Simulation summary

## Cl6CuRb2Sb in Fm-3m
r2SCAN+rVV10 results
magnetization M: 0.00 μB/atom

## Bi3CdMg2Na3 in Cc
r2SCAN+rVV10 results
magnetization M: 0.00 μB/atom

## Pb2RuTi6 in P-62m
r2SCAN results
magnetization M: 0.00 μB/atom

## CaGa6Sr in Pmm2
r2SCAN+rVV10 results
magnetization M: 0.00 μB/atom

## Ni2BeSi2 in P-3m1
PBEsol results
magnetization M: 0.00 μB/atom

## BeCO3 in Cc
r2SCAN+rVV10 results
magnetization M: 0.00 μB/atom

## AuNbPd in Imm2
PBEsol results
magnetization M: 0.00 μB/atom

## Ag2HgI4 in I-4
r2SCAN results
magnetization M: 0.00 μB/atom